Calculated properties

| crystal | system | method | remark | result |
|---|---|---|---|---|
| the reaction Ru(CH3CH(CH2)CH3)F4* + H* → RuF4* + CH3CH(CH3)CH3* on Al-terminated RuAl(100) | - | RPBE//rev-vdW-DF2 | the saddle is only one stage's, and another may be higher; a much lower path may exist; DFT didn't follow the whole path | activation barrier from the separately adsorbed reactants 1.38 eV |
| decomposition of *CHC to *CH and *C over γ-TiAl(110) with Al termination | - | rev-vdW-DF2 | this method missed its lab check | activation barrier from the adsorbed reactant 0.90 eV |
| amorphous HfO2 surface with an OH density of 6.7 nm⁻² | reaction O-H* + APTES → O-Si(OEt)2(C3H8N)* + EtOH (APTES = (3-aminopropyl)triethoxysilane), 1.19 nm² supercell | ωB97M-V//r2SCAN+rVV10 | not checked against measurements; one patch of a glass that a learned potential made | reaction energy (from the separated reactants to the adsorbed products) -2.37 eV; reaction energy (from the separated reactants to the separated products) -1.70 eV; desorption energy of the gaseous product 0.68 eV |
| clean Mo(110) surface | reaction SiH3(NiPr2) → SiH3* + NiPr2* (SiH3(NiPr2) = (diisopropylamino)silane) at a full inhibitor layer of aniline (bound by aniline → C6H6N* + ½ H2; 2.6 per nm²), 1.54 nm² supercell | optB88-vdW//r2SCAN+rVV10 | not checked against measurements; from a constrained structure, not a true saddle; the inhibitors move aside, over an unknown barrier | transition-state energy (relative to the separated reactants) 4.31 eV; activation barrier (from the adsorbed state) 5.04 eV; shift of the transition-state energy by the inhibitor (inhibited less uninhibited surface, each at its best site) 6.53 eV |